First-principles data

crystal; case; functional; remark; mean length of the stretching bonds [Å]
alpha-cristobalite SiO2 (101) surface carrying 4.9 × 10¹⁴ single silanols/cm²; band of the C-H stretch of CH bonded to two C and Hf (10 modes per cell) at the reacting site after the step O-H* + HfCp2Cl2 → O-Hf(C5H5)2Cl* + HCl, in-plane cell area of 1.6 nm²; rev-vdW-DF2; the product may have lower forms; 1.089